According to PBEsol0+SOC, LaAsO₃ in R3m has a K0 of 55 GPa.